1. tetragonal Y₃Au₂Ga (#123), -0.75% uniaxial strain along [100]: HSE06 DOS within ~0.2 eV of EF 0.435 states/eV per atom, energy relative to the unstrained structure 0.236 meV/atom, σ (uniaxial, tension positive) -0.645 GPa
2. tetragonal ScRh₂Si₂ (#139), on the lattice of ScCu2Si2: SCAN DOS within ~0.2 eV of EF 0.357 states/eV per atom
3. tetragonal ScSnTe (#129): HSE06 DOS within ~0.2 eV of EF 0.346 states/eV per atom
4. tetragonal Hf₃Si₂ (#127), -3% biaxial strain in the (110) plane: LAK DOS within ~0.2 eV of EF 0.580 states/eV per atom
5. Ta2MoAu (Fm-3m): r2SCAN+SOC DOS within ~0.2 eV of EF 0.635 states/eV per atom, average electron speed at the Fermi level 4.220 10⁵ m/s
6. orthorhombic W₃VC₄ (#25): LAK DOS within ~0.2 eV of EF 0.404 states/eV per atom
7. orthorhombic TiV₆Ga (#38): HSE03+SOC DOS within ~0.2 eV of EF 0.935 states/eV per atom
8. tetragonal In₄GeS₃ (#139), +1% uniaxial strain along [100]: r2SCAN+rVV10 DOS within ~0.2 eV of EF 0.249 states/eV per atom
9. cubic La₄O (#221), -2.4% biaxial strain in the (110) plane, other dimensions held: r2SCAN+D4 DOS within ~0.2 eV of EF 1.003 states/eV per atom, energy relative to the unstrained structure 12.44 meV/atom, avg. in-plane stress (+ = tension) -3.144 GPa
10. hexagonal ScRuP (#189): HSE06 DOS within ~0.2 eV of EF 0.223 states/eV per atom
11. monoclinic ordered Sn₀.₈₇₅Ge₀.₁₂₅ (#8): PBEsol DOS within ~0.2 eV of EF 0.088 states/eV per atom
12. orthorhombic CoSi (#62), +2.4% biaxial strain in the (001) plane, other dimensions held: SG4 DOS within ~0.2 eV of EF 0.701 states/eV per atom, energy relative to the unstrained structure 18.54 meV/atom, avg. in-plane stress (+ = tension) 10.47 GPa